| Compound | System | Method | Remark | Quadrupole coupling C_Q of ¹⁷O [MHz] | Field-gradient asymmetry η |
|---|---|---|---|---|---|
| low-density a-InGaZnO4 (ρ = 4.75 g/cm³) | O atom (bonded to 1 In, 1 Ga and 1 Zn at 1.88 to 2.30 Å), non-defective cell, melt-quench realization 8 | DFT (r2SCAN) | such values missed their lab check; a learned potential made the glass | 5.09 | 0.09 |